We ran GGA-PBEsol on carbon substituting for silicon (C_Si) in zinc-blende GeSi (#216) (ordered structure, neutral charge state) and found that its separation between the carbon atom and each of its 4 nearest germanium atoms is 2.11 Å and its longitudinal force constant Φ_L(C–Ge) for the 4 Ge atoms nearest to C is 5.1 eV/Å².